DFT results

zinc-blende GaAs, Bi_Ga, charge +2, atom: As with 3 Ga at 2.48 Å and 1 Bi at 2.70 Å, 2.7 Å from the defect by HSE06 ΔSCF on r2SCAN geometries (remark: such values missed their lab check; one k-point can split like atoms by about 0.3 eV) => change in arsenic 3d binding energy from its perfect-crystal value 0.94 eV